Simulation summary

According to RPA@r2SCAN, Ca2CdCuO4 in Cmmm has a ΔH_mix relative to CaCuO2 (P4/mmm) and CaCdO2 (P4/mmm) of -10.81 meV atom⁻¹.
According to AM05, Ca4Cd3CuO8 in I4/mmm (remark: doubtful: it includes the strain energy of another functional's geometry) has a ΔH_mix relative to CaCuO2 (P4/mmm) and CaCdO2 (P4/mmm) of 10.38 meV atom⁻¹.